DFT results

Task: estimate the r2SCAN+rVV10 result for one Cl2 molecule on free-standing pristine hexagonal bilayer SiO2 (in its well within the opening).
Answer: mean in-plane outward displacement of the nearest O atoms from the guest (pore widening) 0.04 angstrom and mean in-plane outward displacement of the nearest Si atoms from the guest (pore widening) 0.01 angstrom